Simulation summary

crystal, symmetry, case, functional, remark, result
CuAg7, Fm-3m, -, r2SCAN, -, DOS within ~0.2 eV of EF 0.264 states/eV per atom
MgCd3Se4, R3m, -, vdW-DF-C09, -, electron band mass 0.09 mₑ
ZnCuMo2O8, P-1, 16 GPa, PBEsol, -, net magnetic moment μ 0.1 Bohr magnetons per atom
Ti2Ni6B, Fm-3m, -, PET-OMat-S (machine-learned potential), -, elastic stiffness constant C11 243.9 GPa; elastic stiffness constant C12 153.1 GPa; elastic stiffness constant C44 -32.78 GPa
C28H24N2O4S4, P-1, 1 GPa, r²SCAN+D3(BJ), -, longest C–X distance (X = first-shell neighbor) 1.480 Å
HgMg4O5, I4/mmm, -, MACE-MPA-0 (machine-learned potential), -, VRH shear modulus G 63.09 GPa; polycrystalline Young's modulus (Hill) 160.5 GPa; elastic stiffness constant C11 262.0 GPa; elastic stiffness constant C12 68.51 GPa; elastic stiffness constant C13 72.88 GPa; elastic stiffness constant C33 143.4 GPa
PtLi8, I4/mmm, -, HSE06, doubtful: it includes the strain energy of another functional's geometry, formation energy -0.2 eV atom⁻¹
Nb4Ir4Ga2BiSb, I-4, +6.75% shear strain between [110] and [001], r²SCANh+SOC, -, computed bandgap energy 1.0 eV
Pd2S, P63/mmc, -, r2SCAN, -, formation energy -0.2 eV atom⁻¹
Sc2CrNi9, P4/mmm, +1% uniaxial deformation along [001], PET-OMat-S (machine-learned potential), -, strain energy 0.519 meV/atom; σ_uniaxial (tensile > 0) 1.426 GPa
IrCo5, P-62m, +2.4% shear strain between [1-100] and [0001], r2SCAN, -, DOS within ~0.2 eV of EF 0.756 states/eV per atom; spin polarization P close to the Fermi level -65.24 %; highest spin magnetic moment among all atomic sites 1.934 μB; strain energy 2.134 meV/atom; shear component of the stress tensor 2.414 GPa
ZnRhCo2C, P4/mmm, -, LDA, -, DOS within ~0.2 eV of EF 0.837 states/eV per atom; spin polarization P close to the Fermi level -44.53 %; highest spin magnetic moment among all atomic sites 0.428 μB
C12Cl8N4S2, C2/m, -, r²SCAN+D3(BJ), -, average volume per atom 17 Å³ per atom
Fe2Pt3Pd2, C2/m, -, HSE06, -, average volume per atom 15 Å³ per atom
In2O2ClBr, Pmm2, -, r²SCAN+D3(BJ), -, average volume per atom 20 Å³ per atom
trimanganese silicide, Pm-3m, at the lattice parameters of Mn3Ge, PET-OMat-S (machine-learned potential), -, "polycrystalline P-wave velocity 7.062 km s⁻¹; speed of sound (shear waves, polycrystal) 3.706 km s⁻¹; Debye temperature derived from elastic moduli 535.8 K"